Computed values

WTl3O7 (Cmcm) / DFT (r2SCAN) / real part ε1 of the complex permittivity for 633 nm light 6.2 / imaginary part of the dielectric constant at a wavelength of 633 nm 1.6
TaVC2 (R-3m) / DFT (r2SCAN) / tantalum 5d occupation number per atom 3.7 / vanadium 3d occupation number per atom 3.7 / vanadium 3d band centre (filled states only, Fermi level at zero) -3.35 eV / carbon 2p occupation number per atom 3.4 / carbon 2p band centre (filled states only, Fermi level at zero) -4.58 eV
FeNi2Zn (Pmmm) / DFT (r2SCAN) / μ_Fe 3.07 μ_B / μ_Ni 0.60 μ_B / μ_Zn -0.03 μ_B
TiLiRbSe3 (C2/c) / r²SCAN+rVV10 / atomic volume 25.8 Å3/atom